## MnP-type PtGe (space group Pnma), Ge and Pt on each other's sites, charge: 0
DFT (r2SCAN) results
ΔE for site exchange of a nearby atom pair: 2.38 eV

## Ru4Al3B2 (space group P4/mmm), (100) surface, ending in half a plane of Ru2Al over Al
DFT (r2SCAN) results
work function: 4.6 eV